Q: What does GGA-PBEsol give for Mg3CdS4 (P-43m) (-4.5% biaxial strain in the (111) plane, other dimensions held)?
A: The me* is 0.24 m_e.

Q: What does PBE+D3(BJ) give for 3R-MoS2 (+0.8% uniaxial strain parallel to [11-20]) (remark: doubtful)?
A: The me* is 0.64 m_e.
Experiment gives MoS2 (P63/mmc) an electron mass of 0.85 m_e (approximate, electron-doped surface layer, density of order 1e13 cm-2, ARPES).

Task: estimate the GFN1-xTB (tight binding) result for W4SSe7 (Pm) (-1% biaxial strain in the (001) plane) (remark: doubtful).
Answer: me* 0.52 m_e

Task: estimate the WC result for Hf3ZrO8 (Pmm2) (+0.75% biaxial strain in the (100) plane) (remark: doubtful: the result may have an error that comes from the set-up or the analysis).
Answer: me* 0.98 m_e